[GGA-PBEsol] tetragonal SrHfO3 (I4/mcm), Co substituting for Hf, 1 in 6: theoretical widest DOS gap near the Fermi level EF = 1.593 eV, theoretical ε(lowest unoccupied) − ε(highest occupied) = 0.000 eV [lab value: undoped SrHfO3 (cubic perovskite, Pm-3m): band gap = 6.1 eV]
[r²SCAN] ordered AlAs₀.₈Sb₀.₂ (Cm), point defect V_Al⁰ (site 5 of 5), 50-atom cell, from the pure elements: formation energy = 4.08 eV